With r²SCAN+rVV10, we obtain for a surface Si atom (bonded to 3 N, and to F of the adsorbate; 0.4 Å below the adsorbate-free surface's top heavy atom) beside intact adsorbed octafluorocyclobutane on β-Si₃N₄ (0001) surface without adsorbates (surface coverage 0.67 nm⁻²) (remark: the surface is metastable, as it has a lower form; at best metastable, as a reacted form is lower) a minimum Si–N bond length of 1.60 Å, a longest Si–N bond length of 1.76 Å and a r(Si_surf–F_ads) of 1.95 Å.